aqueous-phase [In(CH₄N₂O)(H₂O)₅]3+, octahedral, singlet, ligand bound by 1 carbonyl O; ligand, in any protonation state: urea / B3LYP-D4/C-PCM with 12 explicit outer waters / mean bond length from In to the ligand's carbonyl O: 2.145 Å / mean In–O(aqua) distance: 2.205 angstrom / no. of H-bonds donated to outer H₂O: 12 / number of solute–outer water hydrogen bonds with the solute as acceptor: 3